Simulation summary

Compound  Case  Method  Remark  Result
SiH2I2 adsorbed on Si-terminated MnP-type RhSi(011) (axes b < a < c) precovered with 10.1 F per nm²  1.58 nm² cell  rev-vdW-DF2  this method missed its lab check on clean surfaces; the surface itself rearranges; the layer rearranges into a lower form than its reference; the layer has a lower arrangement that the search missed; may include a further rebuilding of the surface  E_ads (negative if bound) -1.37 eV
CoCp(CO)2 adsorbed on hydroxylated β-Ga2O3(010), with 5.8 terminal OH and 5.8 bridging OH per nm²  coverage 0.73 per nm², intact  r²SCAN+rVV10  not checked against measurements  adsorption energy E_ads (negative = exothermic) -0.86 eV
SiH3(NMe2) adsorbed on AlN(10-10), with one F on each top Al and one H on each top N  coverage 1.08 per nm², intact  RPBE-D3//r²SCAN+rVV10  not checked against measurements  adsorption energy E_ads (negative = exothermic) -0.48 eV
WF6 on 4H-SiC(000-1) terminated by one H atom per surface C atom  coverage 1.02 per nm², intact  RPBE-D3//r²SCAN+rVV10  not checked against measurements; the gap nearly closes, so it's sensitive to the cell and method  adsorption energy E_ads (negative = exothermic) -0.52 eV
CoCp2 adsorbed on Co/Si-terminated CoSi(100) precovered with 2.6 N(CH3)2 per nm²  1.56 nm² cell  r²SCAN+rVV10//rev-vdW-DF2  the same calculation in rev-vdW-DF2 missed its lab check on clean surfaces; the energy of spin polarization is rev-vdW-DF2's; the slab's lower magnetic state isn't used  E_ads (negative if bound) -0.96 eV; adsorption energy difference from the bare surface (positive if weaker) 0.37 eV
CH3CH(CH3)NH2 adsorbed on Al-terminated Ni2Al3(10-11)  -  r²SCAN+rVV10//rev-vdW-DF2  the same calculation in rev-vdW-DF2 missed its lab check  E_ads (negative if bound) -1.45 eV; reaction energy to form it from the gases CH4, NH3 and H2 0.89 eV
Al(C2H5)3* on Al/Ni-terminated NiAl(110) bearing 2.4 pre-adsorbed 1-dimethylamino-2-propoxide (dmap) ligands per nm²  1.64 nm² cell, dmap: 1-dimethylamino-2-propoxide  r²SCAN+rVV10//rev-vdW-DF2  the same calculation in rev-vdW-DF2 missed its lab check on clean surfaces; it may split as it lands; the layer has a lower arrangement that the search missed  E_ads (negative if bound) -0.56 eV
HCOOH adsorbed on Rh(211) precovered with 1.7 (EtCp) per nm²  1.78 nm² cell  r²SCAN+rVV10//rev-vdW-DF2  the same calculation in rev-vdW-DF2 missed its lab check on clean surfaces; the slab's lower magnetic state isn't used  E_ads (negative if bound) -1.19 eV
Ru(acac)3 adsorbed on B-precovered Ru(10-15) (10.6 B/nm²)  1.69 nm² cell, acac: acetylacetonate  rev-vdW-DF2  this method missed its lab check on clean surfaces; the surface itself rearranges; the program warned about an electronic state; the search may have missed a lower arrangement of the layer  E_ads (negative if bound) -3.18 eV
PF3 adsorbed on the P-precovered (7.9 nm⁻²), Al/Rh-terminated RhAl(110) surface  1.01 nm² cell  RPBE//rev-vdW-DF2  the same calculation in rev-vdW-DF2 missed its lab check on clean surfaces; the layer has a lower arrangement that the search missed; the search may have missed a lower arrangement of the layer  E_ads (negative if bound) 0.16 eV
H2 adsorbed on an aluminum-terminated Al3Ta(110) slab precovered with 10.0 carbon atoms per nm²  1.4 nm² cell  RPBE//rev-vdW-DF2  the same calculation in rev-vdW-DF2 missed its lab check on clean surfaces; the surface itself rearranges; the layer rearranges into a lower form than its reference; may include a further rebuilding of the surface  E_ads (negative if bound) 0.01 eV; adsorption energy difference from the bare surface (positive if weaker) 0.00 eV
GeH4 on Ge(100)-(2×1) bearing an OH–H pair on every dimer in the same-side (non-alternating) arrangement along the row  coverage 0.78 per nm², intact  ωB97M-V//r²SCAN+rVV10  not checked against measurements  adsorption energy E_ads (negative = exothermic) -0.33 eV